Simulation summary

Compound & Space group & System & measured & Theory & Incompressibility [GPa] \\
\hline
TaVSi4 & P6222 & - & - & PET-OMat-S (machine-learned potential) & 178 \\
NaAg4P2 & #166 & - & - & SevenNet-0 (machine-learned potential) & 51 \\
Hf7V & #187 & - & - & PET-OMat-S (machine-learned potential) & 106 \\
ordered LiTa0.5Nb0.5O3 & #148 & - & - & PBEsol & 149 \\
gallium monoarsenide & #225 & at the lattice parameters of InAs & unstrained GaAs (phase not stated): bulk modulus = 78.4 GPa (77.4 K) & MACE-MPA-0 (machine-learned potential) & 22 \\
Y2Ge2Te5 & P-3m1 & - & - & rVV10 & 34 \\
Mg5Se4Te & I-4m2 & - & - & LDA & 50 \\
Hf3Ti4N7 & R-3m & - & - & PET-MAD-S 1.6 (machine-learned potential) & 245 \\
SnTi3S8 & P-4 & - & - & SevenNet-0 (machine-learned potential) & 5 \\
Li2SnMoO6 & #146 & - & - & PET-OMAD-S (machine-learned potential) & 124 \\
HgZnS2 & P3m1 & - & - & Stillinger-Weber (force field) & 87 \\
CuAu-ordered Ga0.5Al0.5N & - & - & - & PET-MAD-S 1.6 (machine-learned potential) & 198 \\